ωB97M-V/SMD//B3LYP-D4 predicts that the first intermediate in the aqueous cleavage of the Mo-O bond of MoO2(OH)-OMoO2OH (a cluster model of MoO3) by oxalic acid (3 further explicit waters, etchant at 1 mol/L, a path on which the metal first binds the new group; at this point: with the bond whole and a new group other than water on the metal) has a Mo-O Wiberg bond order (bond to the leaving group) of 0.74, an intrinsic atomic orbital charge on the central Mo of 1.87 e and an intrinsic atomic orbital charge on the leaving O of -0.79 e.
ωB97M-V/SMD//B3LYP-D4 predicts that the third transition state in the aqueous cleavage of the Mo-O bond of MoO2(OH)-OMoO2OH (a cluster model of MoO3) by oxalic acid (3 further explicit waters, etchant at 1 mol/L, a path on which the metal first binds the new group; at this point: Mo-O breaks) has a Mo-O Wiberg bond order (bond to the leaving group) of 0.03, an intrinsic atomic orbital charge on the central Mo of 1.90 e and an intrinsic atomic orbital charge on the leaving O of -0.58 e.